Computed values

formula; symmetry; system; functional; remark; work function [eV]
PtZrSi2 (100); Pmn2_1; slab thickness = 4.1 Å; rev-vdW-DF2; -; 4.7
Ti2CN (11-20); R-3m; slab thickness = 7.5 Å; r2SCAN; -; 3.6
NbTa2CN2 (010); Amm2; slab thickness = 9.2 Å; PBE; -; 4.5
CrTi2Si6 (001); C222; slab thickness = 19.3 Å; PBEsol; doubtful; 3.5